DFT results

[sX-LDA] PbSn2ZnSe3S (P1) (remark: doubtful: it includes the strain energy of another functional's geometry): energy of mixing from PbSn2ZnS4 and PbSn2ZnSe4 in the Cm structure = 7.704 meV/atom
[sX-LDA] PbSn2ZnSe2S2 (P1) (remark: doubtful: it includes the strain energy of another functional's geometry): energy of mixing from PbSn2ZnS4 and PbSn2ZnSe4 in the Cm structure = 4.665 meV/atom
[DFT-r2SCAN] Pb2Sn4Zn2SeS7 (P1) (remark: doubtful: it includes the strain energy of another functional's geometry): energy of mixing from PbSn2ZnS4 and PbSn2ZnSe4 in the Cm structure = -0.289 meV/atom